First-principles data

r2SCAN meta-GGA run on Pt5Cu3 in R-3m finished: reflectivity (450 nm) = 63 %, reflectivity (550 nm) = 69 %, reflectivity (633 nm) = 73 %, reflectivity (650 nm) = 74 %
r2SCAN meta-GGA run on tetragonal RbAlF4 in P4/mmm finished: number of electrons in occupied 4p states per Rb atom = 6.0, occupied Rb 4p band center relative to the valence band maximum = -6.80 eV, number of electrons in occupied 3p states per Al atom = 0.5, occupied Al 3p band center relative to the valence band maximum = -3.50 eV, number of electrons in occupied 2p states per F atom = 5.7, occupied F 2p band center relative to the valence band maximum = -1.68 eV
r2SCAN+rVV10 run on monoclinic Bi2InSe4Cl in C2/m finished: splitting of the top two valence bands = 0.00 eV
r2SCAN+rVV10 run on monoclinic C12H12FeO6 in P21/c finished: average volume per atom = 9 Å³ per atom
r2SCAN+rVV10 run on monoclinic La5Te7 in C2/m finished: average volume per atom = 37 Å³ per atom
HSE06 hybrid DFT run on rhombohedral KBaY(BO3)2 in R3m finished: computed direct band gap = 5.79 eV, computed band gap with SOC = 5.79 eV
r2SCAN meta-GGA run on tetragonal Y5Ru4Zn in P4/mmm finished: free-carrier plasma frequency = 5.42 eV, Fermi-surface rms average of v_F = 5.70 ×10⁵ m/s, interconnect figure of merit ρλ = 10.2 ×10⁻¹⁶ Ω m², minimum plasma frequency = 5.10 eV, maximum plasma energy ħω_p = 5.58 eV, best-axis ρλ = 9.69 ×10⁻¹⁶ Ω m²
r2SCAN meta-GGA run on orthorhombic VCrNiPt in Pmmm finished: 44 component of the elastic stiffness tensor in Voigt notation = 154 GPa, 55 component of the elastic stiffness tensor in Voigt notation = 145 GPa, 66 component of the elastic stiffness tensor in Voigt notation = 145 GPa
r2SCAN+rVV10 run on KGaSb in Pmmn finished: mean net atomic charge of K from Bader analysis = 0.76 e, mean net atomic charge of Ga from Bader analysis = 0.09 e, mean net atomic charge of Sb from Bader analysis = -0.85 e
r2SCAN meta-GGA run on triclinic Pd7PtAg4 in P-1 finished: enthalpy of formation = 0.0 eV per atom
r2SCAN meta-GGA run on monoclinic Mg3MnS4 in P2/c finished: computed direct band gap = 2.79 eV
r2SCAN meta-GGA run on orthorhombic BaCu2Si in Pmmn finished: number of electrons in occupied 5p states per Ba atom = 6.0, centre of gravity of the occupied Ba 5p states with respect to the Fermi energy = -14.15 eV, number of electrons in occupied 3d states per Cu atom = 9.8, centre of gravity of the occupied Cu 3d states with respect to the Fermi energy = -3.49 eV, number of electrons in occupied 3p states per Si atom = 3.9, centre of gravity of the occupied Si 3p states with respect to the Fermi energy = -2.93 eV
HSE06 hybrid DFT run on orthorhombic SrCaZnBi2 in Cmc21 finished: computed band gap = 0.4 eV
r2SCAN meta-GGA run on orthorhombic PdSi finished: unscreened plasma energy of the conduction electrons = 5.46 eV, smallest principal Drude plasma energy ħω_p = 4.94 eV, lowest plasmon energy = 19.69 eV, solar absorptance α_s (opaque) = 45 %, daylight transmittance of a 10 nm film = 25 %, hyperbolic window width = 0.00 eV
r2SCAN meta-GGA run on rhombohedral ZrAu4Al3 in R-3m finished: number of electrons in occupied 4d states per Zr atom = 3.2, centre of gravity of the occupied Zr 4d states with respect to the Fermi energy = -2.48 eV, number of electrons in occupied 5d states per Au atom = 9.6, centre of gravity of the occupied Au 5d states with respect to the Fermi energy = -5.75 eV, number of electrons in occupied 3p states per Al atom = 2.4, centre of gravity of the occupied Al 3p states with respect to the Fermi energy = -4.47 eV
r2SCAN meta-GGA run on DyRuAsO in P4/nmm finished: number of electrons in occupied 5d states per Dy atom = 1.4, centre of gravity of the occupied Dy 5d states with respect to the Fermi energy = -4.70 eV, number of electrons in occupied 4d states per Ru atom = 7.5, centre of gravity of the occupied Ru 4d states with respect to the Fermi energy = -2.46 eV, number of electrons in occupied 4s states per As atom = 1.6, centre of gravity of the occupied As 4s states with respect to the Fermi energy = -11.77 eV